First-principles data

[r²SCAN] SnGe3(100) (P2/m), 20.5 Å film with H-terminated surfaces: z_max − z_min of the non-H nuclei in the slab = 18.04 Å, shortest distance between non-H atoms = 2.447 Å